Calculated properties

Crystal  Space group  Functional  Remark  Result
HgPtCl6 (mercury platinum chloride)  No. 146  r2SCAN+rVV10  -  E_f -0.76 eV atom⁻¹
FeVOF5  P21  DFT (PBE)  -  highest magnetic moment on any atom 3.67 μB; volume magnetization μ0M 0.41 T; absolute DOS spin polarization at EF 100 %; FM stabilisation energy against the most favourable competing order 44.5 meV per magnetic atom
CoPdCl4 (cobalt palladium chloride)  No. 11  r2SCAN+U  -  ρ_calc 3.74 g/cm^3; energy relative to competing phases 40 meV/atom
KTbTe4  P4/nbm  DFT (r2SCAN)  4f moments left out  net magnetization 0.00 Bohr magnetons per atom
Li3AlO3 (lithium aluminum oxide)  No. 162  hybrid DFT (HSE06)  -  calculated lowest direct bandgap 6.35 eV
cobaltous hydroxide  No. 19  DFT (r2SCAN)  -  V/N 10.3 Å³/atom
MnBO3  No. 62  r2SCAN+U  -  ρ_calc 4.05 g/cm^3; energy relative to competing phases 57 meV/atom
CsNiC3N3  No. 5  DFT (r2SCAN)  -  E_f -0.05 eV atom⁻¹